Simulation summary

When a two-dimensional structure of Hf2TaSe6 (R-3, no. 148) (3 ML) is calculated with vdW-DF-C09, the work function is 5.08 eV. We ran PBEsol+D3(BJ) on the (110) face of BSi2As (I-42d, no. 122) (t_film = 5.4 Å) and found that its work function is 4.47 eV. We ran DFT-PBEsol on the (11-20) face of Hf3RhS6 (R-3, no. 148) (t_film = 12.1 Å) and found that its work function is 5.10 eV. We ran DFT-HSE06 on a two-dimensional structure of tantalum disulfide (TaS2) and found that its work function is 5.18 eV. When the (001) face of Au5Ag6Ga (Immm, no. 71) (t_film = 11.9 Å) is calculated with r²SCAN+SOC, the work function is 4.61 eV. We ran DFT-r2SCAN on the (110) face of CaHf4Zn5 (P4/mmm, no. 123) (t_film = 4.7 Å) and found that its work function is 3.84 eV. When the (11-20) face of layered LiRhO2 (t_film = 4.6 Å) is calculated with DFT-PBEsol, the work function is 4.34 eV. We ran DFT-r2SCAN on the (110) face of ZrCu2Zn (Fm-3m, no. 225) (t_film = 10.8 Å) and found that its work function is 4.00 eV. We ran DFT-r2SCAN on a (10-10)-oriented slab of Mg3Sc3Pd2Au (approximately 12 Å thick, indexed in the unit cell of the ordered structure) and found that its work function is 3.54 eV. When the (311) face of Cu3Au-type Pt3Sn (t_film = 7.2 Å) is calculated with vdW-DF2, the work function is 5.27 eV. When a (010) film of CaMg5Sn6 (about 14 Å thick ({110} on the underlying tetragonal axes)) is calculated with TM, the work function is 3.76 eV. We ran DFT-HSE06 on a (0001)-oriented slab of Ta2Nb5 (approx. thickness: 13 Å, orientation: {111} (parent cubic basis), substitution: V for outermost Ta) (remark: doubtful: the result may owe much to the strain of another method's geometry) and found that its work function is 4.12 eV. We ran r²SCAN+SOC on the (11-20) face of Y3PdAg2 (P-3m1, no. 164) (t_film = 10.0 Å) and found that its work function is 3.25 eV. When the (11-20) face of YCo2Zn (R3m, no. 160) (t_film = 6.0 Å) is calculated with DFT-PBEsol, the work function is 4.05 eV. When the (100) surface of KLaNb2O6 (I-42m) (8.5 Å film) is calculated with DFT-PBEsol, the work function is 2.95 eV. When the (10-10) surface of TiNb2C (P63/mmc) (13.3 Å film) is calculated with DFT-HSE06, the work function is 3.34 eV. When the (110) surface of Ta3W2Mo (P4/mmm) (9.1 Å film) is calculated with DFT-PBEsol, the work function is 4.78 eV. We ran DFT-r2SCAN on the (10-10) face of ScMnGe (P-62m, no. 189) (t_film = 5.6 Å) (remark: doubtful) and found that its work function is 3.42 eV. We ran BEEF-vdW on the (110) face of Ti2TaFe (P4/mmm, no. 123) (t_film = 10.5 Å) and found that its work function is 4.44 eV. When the (100) face of Zr2TiGa2 (P4/mbm, no. 127) (t_film = 10.5 Å) is calculated with HISS, the work function is 3.92 eV. We ran DFT-r2SCAN on the (100) face of beta-molybdenum digermanide (t_film = 8.2 Å) and found that its work function is 4.73 eV. When a (10-10) film of Ca3Mg3In2Ga (about 14 Å thick (on the ordered crystal's own axes), with Sr for the outermost Ca) is calculated with DFT-PBEsol, the work function is 2.94 eV. When a (100) film of BaCaZn (about 14 Å thick (on the ordered crystal's own axes), with Cd for the outermost Ca) is calculated with HISS+SOC, the work function is 2.69 eV. We ran HISS on a two-dimensional structure of tin sesquiselenide (Sn2Se3) (R-3m, no. 166) (1-layer-thick film) (remark: doubtful) and found that its work function is 5.21 eV.